First-principles data

compound & case & functional & remark & ΔE$_{FS}$ vs. neutral site + HCl(g) [eV] \\
\hline
O vacancy near the interface of HfO$_{2}$ on SiO$_{2}$ on Si(001) & 0.3 Å into the Si from interface 1, the upper (001) face of Si against SiO2, total charge 0, reaction: among the atoms of Si-Si + HCl, a step that breaks Si-Si, Hf-Cl and O-H and forms Si-H, Si-Cl and Si-H & r²SCAN & one path at one site in one model; an end point may not be fully relaxed; the path dips below its end; not checked against measurements & 0.01 \\